## In4Al3AsSb6 (P1), V_Sb⁰ (site 2 of 6), relative to the pure elements, supercell of 28 atoms
r2SCAN+D4 results
E_f: 3.08 eV

## Sr2Rh3PdGe4 (P-4m2), V_Ge⁰ (site 2 of 3), relative to the pure elements, supercell of 30 atoms
hybrid DFT (HSE06) results
remark: doubtful: it includes the strain energy of another functional's geometry
E_f: 1.63 eV